{"compound": "Hf2Zr2TiS10", "space_group": "Cm", "system": "neutral Ti-on-Zr antisite (site 2 of 2), 30-atom cell, from the pure elements", "method": "rev-vdW-DF2", "formation energy [eV]": 0.82}
{"compound": "HfTiNi2Ge4", "space_group": "P4mm, no. 99", "system": "neutral interstitial titanium, vs. pure elements, 32 atoms/cell", "method": "r²SCAN", "formation energy [eV]": 1.33}
{"compound": "ordered InAs0.4Sb0.6", "space_group": "C2/m, no. 12", "system": "neutral antimony vacancy (site 1 of 2), vs. pure elements, 30 atoms/cell", "method": "MACE-MPA-0 (machine-learned potential)", "formation energy [eV]": -0.04}
{"compound": "Y3Rh2AgIn3", "space_group": "P31m, no. 157", "system": "neutral rhodium on the yttrium site, vs. pure elements, 27 atoms/cell", "method": "SevenNet-0 (machine-learned potential)", "formation energy [eV]": 1.98}
{"compound": "CoNiAs", "space_group": "P-62m, no. 189", "system": "neutral cobalt vacancy, vs. pure elements, 27 atoms/cell", "method": "r²SCAN", "formation energy [eV]": -0.63}
{"compound": "ZrI2", "system": "neutral iodine vacancy (site 2 of 2) in a sheet, 36-atom cell, I-rich growth conditions", "method": "PET-OMat-S (machine-learned potential)", "formation energy [eV]": 2.79}
{"compound": "CuHg2GaTe4", "space_group": "I-4, no. 82", "system": "neutral tellurium vacancy, vs. pure elements, 32 atoms/cell", "method": "GGA-PBEsol", "remark": "doubtful", "formation energy [eV]": 1.80}
{"compound": "MgLa14Bi", "space_group": "P4/mmm", "system": "neutral La interstitial, 32-atom cell, from the pure elements", "method": "HSE06", "remark": "doubtful: it includes the strain energy of another functional's geometry", "formation energy [eV]": 1.19}
{"compound": "La2NiAg", "space_group": "P2_1/m, no. 11", "system": "neutral interstitial lanthanum, vs. pure elements, 32 atoms/cell", "method": "PET-OMat-S (machine-learned potential)", "formation energy [eV]": 1.55}
{"compound": "K3AlO3", "space_group": "C2/m, no. 12", "system": "neutral oxygen vacancy (3-fold site), vs. pure elements, 28 atoms/cell", "method": "HSE06", "remark": "doubtful: it includes the strain energy of another functional's geometry", "formation energy [eV]": 6.13}
{"compound": "BeCdGe2As4", "space_group": "I-4, no. 82", "system": "neutral germanium on the arsenic site, vs. pure elements, 32 atoms/cell", "method": "r²SCAN", "formation energy [eV]": 1.06}
{"compound": "Cd2Zn2Se3Te", "space_group": "Pm, no. 6", "system": "neutral interstitial tellurium, vs. pure elements, 32 atoms/cell", "method": "r²SCAN+rVV10", "formation energy [eV]": 1.96}